Simulation summary

Compound & Case & Method & Remark & Enthalpy change of the reaction at 298 K [eV] \\
\hline
reaction Ru(Me-amd)2(CO)2(g) → Ru(s) + 2 CH3NC(CH3)NCH2(g) + 2 CO(g) + H2(g) & Me-amd: N,N'-dimethylacetamidinate & ωB97M-V with measured sublimation enthalpies & this method missed its lab check & 3.10 \\
the reaction IrF6(g) + 3 H2(g) → Ir(s) + 6 HF(g) & - & CCSD(T) with measured sublimation enthalpies & - & -7.90 \\
reaction Mo(CH2CHCHCH2)3(g) + 8 O2(g) → Mo(s) + CH2CHCHCH2(g) + 8 CO2(g) + 6 H2(g) & - & CCSD(T) with measured sublimation enthalpies & - & -35.30 \\
the reaction Rh(CH2CHCH2)3(g) + 18 N2O(g) → Rh(s) + 9 CO2(g) + 15/2 H2(g) + 18 N2(g) & - & CCSD(T) with measured sublimation enthalpies & - & -55.13 \\
reaction MoO2Cl2(g) + 3 SiH3CH3(g) → MoSi2(s) + SiCl2(g) + 2 CO(g) + 15/2 H2(g) + CH3(g) & - & ωB97M(2) with measured sublimation enthalpies and rev-vdW-DF2's formation energy of the solid & the same calculation in ωB97M-V missed its lab check & 4.10 \\